First-principles data

Q: What does DFT-r2SCAN give for MgPd7Sb2As2 (I4/mmm, #139)?
A: The closest Pd–As contact distance is 2.43 Å, the closest Pd–Sb contact distance is 2.68 Å and the closest Mg–Pd contact distance is 2.75 Å.

Q: What does r²SCAN+rVV10 give for SnF4 (P2_1/c, #14)?
A: The tin 5s occupation number per atom is 0.5, the centre of gravity of the occupied Sn 5s states with respect to the top of the valence band is -5.88 eV, the tin 5p occupation number per atom is 0.7, the centre of gravity of the occupied Sn 5p states with respect to the top of the valence band is -3.55 eV, the fluorine 2p occupation number per atom is 5.6 and the centre of gravity of the occupied F 2p states with respect to the top of the valence band is -1.82 eV.

Task: estimate the DFT-r2SCAN result for Y6Rh2Bi (Immm, #71).
Answer: formation energy -0.65 eV atom⁻¹

Q: What does DFT-r2SCAN give for Mn2Ni3Pt3 (Pmmm, #47)?
A: The resistivity × MFP, worst axis is 11.3 ×10⁻¹⁶ Ω m² and the spin polarization of the current is 42 %.

Task: estimate the DFT-HSE06 result for Ba7Br2Cl12 (P-6).
Answer: theoretical minimum direct band gap 5.92 eV, bandgap calculated with spin–orbit coupling (SOC) 5.79 eV and theoretical direct band gap with SOC 5.79 eV

Q: What does r²SCAN+rVV10 shifted to the HSE06 gap give for Tl2CaCeS4 (P2/m, #10)?
A: The RI at 589 nm (vibration direction 32° from a) is 2.88, the refractive index at 589 nm for light polarized along b is 2.92 and the principal index of refraction at λ = 589 nm with vibration direction 15° from c is 3.20.

Q: What does r²SCAN+rVV10 give for InSnAsSe (P3m1, #156)?
A: The m_e* is 0.13 m_0.

Task: estimate the DFT-r2SCAN result for Nb14WAl (P4/mmm, #123).
Answer: average interband contribution to Im(ε) in the 800–2500 nm range 59

Q: What does r²SCAN+U give for Ba2FeSbO6 (Fm-3m, #225)?
A: The barium 5p occupation number per atom is 5.9, the centre of gravity of the occupied Ba 5p states with respect to the top of the valence band is -10.12 eV, the iron 3d occupation number per atom is 5.7, the centre of gravity of the occupied Fe 3d states with respect to the top of the valence band is -5.74 eV, the antimony 5s occupation number per atom is 0.7 and the centre of gravity of the occupied Sb 5s states with respect to the top of the valence band is -8.06 eV.

Q: What does DFT-r2SCAN give for Hf7Sb2As2 (Imm2, #44)?
A: The cell volume per atom is 20.9 Å³/atom.

Q: What does DFT-r2SCAN give for TaMoGaC (P-6m2, #187)?
A: The unscreened plasma energy of the conduction electrons is 4.58 eV, the minimum unscreened plasma energy over polarizations is 2.39 eV, the energy of the lowest-lying plasmon is 21.86 eV, the percentage of solar radiation absorbed by an opaque slab is 42 %, the visible light transmittance of a 10 nm film is 25 % and the hyperbolic window width is 0.00 eV.

Q: What does r²SCAN+rVV10 give for Cs3CeU2S6 (C2/m)?
A: The m_e* is 0.47 m_0.

Task: estimate the r²SCAN+rVV10 result for HgGaAlSe2S2 (C2, #5).
Answer: mean Bader basin volume V_Bader of Hg 24.8 Å^3, mean Bader basin volume V_Bader of Ga 13.5 Å^3, mean Bader basin volume V_Bader of Al 5.8 Å^3, mean Bader basin volume V_Bader of Se 32.3 Å^3 and mean Bader basin volume V_Bader of S 29.3 Å^3

Q: What does DFT-HSE06 give for C14H14N2O3 (P-1, #2)?
A: The theoretical E_gap is 3.21 eV.

Task: estimate the DFT-r2SCAN result for Hf3TiN4 (R-3m).
Answer: V_zz(Ti) 0.10 ×10²¹ V/m², EFG asymmetry parameter η at the Ti site 0.00, magnitude of the Ti quadrupole coupling constant 0.585 MHz and highest Ti NQR frequency 0.125 MHz

Q: What does r²SCAN+rVV10 give for C14H18Fe (P-1, #2)?
A: The m_h* (12° from a) is 33 m_0.

Q: What does DFT-r2SCAN give for Y5Pd2As (I4/mcm)?
A: The abs. cross section per particle volume (small sphere in water, 400–700 nm) is 23 μm²/μm³ and the abs. cross section per particle volume (small sphere in water, 700–1350 nm) is 5.6 μm²/μm³.

Task: estimate the DFT-r2SCAN result for Zr2VCo2 (Immm, #71).
Answer: stiffness matrix element C11 242 GPa, stiffness matrix element C12 138 GPa, stiffness matrix element C13 133 GPa, stiffness matrix element C22 256 GPa, stiffness matrix element C23 102 GPa and stiffness matrix element C33 245 GPa

Q: What does DFT-HSE06 give for Y3ONSe2 (C2/m, #12)?
A: The theoretical E_gap is 3.04 eV.

Task: estimate the r²SCAN+rVV10 result for Rb4Te2S5 (Cm).
Answer: energy separation ΔE to the next valence band 0.78 eV

Q: What does DFT-HSE06 give for Cs3CaHg2Cl9 (P-3m1)?
A: The theoretical minimum direct band gap is 2.50 eV, the bandgap calculated with spin–orbit coupling (SOC) is 2.41 eV and the theoretical direct band gap with SOC is 2.44 eV.

Q: What does DFT-r2SCAN give for VIrPt2 (P4/mmm)?
A: The V-projected spin moment magnitude from a calculation with spin-orbit coupling is 1.37 μ_B, the Ir-projected spin moment magnitude from a calculation with spin-orbit coupling is 0.30 μ_B and the net spin magnetic moment including spin–orbit interaction is 0.94 μB per formula unit.

Task: estimate the DFT-r2SCAN result for Sr3Mg8Zn3 (Immm, #71).
Answer: mean Bader basin volume V_Bader of Sr 23.1 Å^3, mean Bader basin volume V_Bader of Mg 21.1 Å^3 and mean Bader basin volume V_Bader of Zn 46.2 Å^3

Task: estimate the r²SCAN+rVV10 result for FrSb2Te4 (P-1, #2).
Answer: theoretical minimum direct band gap 1.11 eV, bandgap calculated with spin–orbit coupling (SOC) 0.74 eV and theoretical direct band gap with SOC 1.05 eV